Computed values

formula & space group & method & upper limit of the phonon spectrum [1/cm] & maximum longitudinal phonon frequency at the Gamma point [1/cm] & mean phonon frequency [1/cm] & first-moment Debye temperature [K] & max. phononic bandgap width [1/cm] & ZPVE [meV per atom] \\
\hline
SmBr$_3$ (samarium tribromide) & Cmcm & r²SCAN+rVV10 & 198 & 198 & 114 & 219 & 0 & 21.2 \\